NbNi (P4/mmm), with the lattice vectors of VNi
functional: PET-OMat-S (machine-learned potential)
min. optical phonon freq. at Γ (imag. as negative): 249.4 cm-1

Hf6NiGa2 (P-62m)
functional: PET-OMat-S (machine-learned potential)
min. optical phonon freq. at Γ (imag. as negative): 65.85 cm-1

Ba2AlO3Br (P4/nmm)
functional: r2SCAN+D3(BJ)
min. optical phonon freq. at Γ (imag. as negative): 35.75 cm-1
average ε∞: 3.732
mean long-wavelength refractive index: 1.932
birefringence (ne − no): -0.008

Ti2VCu (P42/mmc)
functional: r²SCAN
min. optical phonon freq. at Γ (imag. as negative): 145.5 cm-1

ZnCdAt4 (P2221)
functional: GGA-PBEsol
min. optical phonon freq. at Γ (imag. as negative): 17.28 cm-1

Pd4PtAg4 (I4/mmm), uniaxial [001] strain of +2%, laterally clamped
functional: PET-OMat-S (machine-learned potential)
min. optical phonon freq. at Γ (imag. as negative): 89.73 cm-1

In3Ga3Al2P8 (R3m)
functional: r²SCAN
min. optical phonon freq. at Γ (imag. as negative): 33.94 cm-1
κl,avg (300 K): 27.10 W/m·K
lattice thermal conductivity κ⊥ (normal to c) at 300 K: 32.41 W/m·K
c-axis lattice thermal conductivity at 300 K: 16.48 W/m·K
mean κ_lat of the monoisotopic crystal at T = 300 K: 27.53 W/m·K

Pb7SnTe8 (Fm-3m)
functional: GGA-PBEsol
min. optical phonon freq. at Γ (imag. as negative): 24.13 cm-1
κl,avg (300 K): 1.969 W/m·K
mean κ_lat of the monoisotopic crystal at T = 300 K: 1.976 W/m·K

tetragonal diiron boride
functional: HSE03
min. optical phonon freq. at Γ (imag. as negative): -144.6 cm-1

SrZn2F6 (C2/m), biaxially strained by +1.2% in the (001) plane
functional: GGA-PBEsol
min. optical phonon freq. at Γ (imag. as negative): 73.74 cm-1
average ε∞: 2.276
mean long-wavelength refractive index: 1.509

Mg2Zn3O5 (I-4m2), under 6 GPa
functional: GGA-PBEsol
min. optical phonon freq. at Γ (imag. as negative): 79.01 cm-1
κl,avg (300 K): 26.25 W/m·K
lattice thermal conductivity κ⊥ (normal to c) at 300 K: 31.10 W/m·K
mean κ_lat of the monoisotopic crystal at T = 300 K: 28.18 W/m·K

BaCo2SbAs (I4mm)
functional: PET-OMat-S (machine-learned potential)
min. optical phonon freq. at Γ (imag. as negative): 91.64 cm-1

Hf4RuAlC2 (P-6m2)
functional: PET-OMat-S (machine-learned potential)
min. optical phonon freq. at Γ (imag. as negative): 43.67 cm-1

Cs2RbInI4 (P2/m)
functional: r²SCAN
min. optical phonon freq. at Γ (imag. as negative): 11.78 cm-1
average ε∞: 3.193
mean long-wavelength refractive index: 1.787

β-gallium oxide (C2/m), biaxially strained by +1.2% in the (100) plane
functional: GGA-PBEsol
min. optical phonon freq. at Γ (imag. as negative): 105.2 cm-1
average ε∞: 4.217
mean long-wavelength refractive index: 2.054
expt.: unstrained Ga2O3 (C2/m): electronic permittivity 3.72 (square of refractive index), refractive index 1.93

WZrMo2S8 (P-6m2)
functional: rVV10
min. optical phonon freq. at Γ (imag. as negative): 16.27 cm-1

MoBr6 (P-31m), under 3 GPa
functional: LDA
min. optical phonon freq. at Γ (imag. as negative): 59.84 cm-1

Pt2S2ClF3 (P1)
functional: r2SCAN+rVV10
min. optical phonon freq. at Γ (imag. as negative): 69.86 cm-1

In2Ga2P3Sb (Amm2)
functional: PET-MAD-S 1.6 (machine-learned potential)
min. optical phonon freq. at Γ (imag. as negative): 41.67 cm-1

C15 YNi2
functional: GGA-PBEsol
min. optical phonon freq. at Γ (imag. as negative): 132.0 cm-1

Rh2Cu3Al3 (P-62m)
functional: SevenNet-l3i5 (machine-learned potential)
min. optical phonon freq. at Γ (imag. as negative): 39.82 cm-1

15R-SiC (R3m), -0.8% biaxial strain in the (11-20) plane
functional: GGA-PBEsol
min. optical phonon freq. at Γ (imag. as negative): 160.7 cm-1

MgCd3S4 (P-4m2)
functional: GGA-PBEsol
min. optical phonon freq. at Γ (imag. as negative): 47.14 cm-1
κl,avg (300 K): 8.473 W/m·K
lattice thermal conductivity κ⊥ (normal to c) at 300 K: 9.215 W/m·K
mean κ_lat of the monoisotopic crystal at T = 300 K: 8.711 W/m·K

AgZnAsO4 (I-4), biaxially strained by -0.75% in the (001) plane
functional: GGA-PBEsol
min. optical phonon freq. at Γ (imag. as negative): 44.05 cm-1
average ε∞: 3.944
mean long-wavelength refractive index: 1.986

CuGeF6 (P-1), biaxially strained by -1.5% in the (001) plane
functional: r²SCAN
min. optical phonon freq. at Γ (imag. as negative): 125.4 cm-1

NaAgYInI6 (R3), biaxially strained by -1% in the (0001) plane
functional: r²SCAN
min. optical phonon freq. at Γ (imag. as negative): 29.88 cm-1

NaCuHgSnSe4 (I-4), biaxially strained by +1.2% in the (110) plane
functional: SevenNet-0 (machine-learned potential)
min. optical phonon freq. at Γ (imag. as negative): 27.31 cm-1

CaCd2ZnS4 (R3m)
functional: HSE06
min. optical phonon freq. at Γ (imag. as negative): 28.28 cm-1

Hf3GeSn2 (P3m1), with the lattice vectors of Pb3GeSn2
functional: PET-OMAD-S (machine-learned potential)
remark: doubtful: a control may not isolate what it is meant to, or may not be quite as described
min. optical phonon freq. at Γ (imag. as negative): 10.45 cm-1

LiSbTe2 (R-3m)
functional: PET-OMAD-S+D3(BJ) (machine-learned potential)
min. optical phonon freq. at Γ (imag. as negative): 67.69 cm-1

La2TaNb3Ru4 (C222)
functional: GGA-PBEsol
min. optical phonon freq. at Γ (imag. as negative): 69.79 cm-1

Zr2TaNbGe2 (Immm), biaxially strained by +1.5% in the (001) plane
functional: HSE06
min. optical phonon freq. at Γ (imag. as negative): 116.7 cm-1